Calculated properties

ZrCl4 on GaN(10-10) with every surface Ga bonded to one F and every surface N bonded to one H, molecular adsorption, coverage 1.01 nm⁻²
functional: HSE06-D3//r²SCAN+rVV10
remark: not checked against measurements; at best metastable, as a reacted form is lower in r2SCAN+rVV10
ΔE_ads (negative means binding): -1.75 eV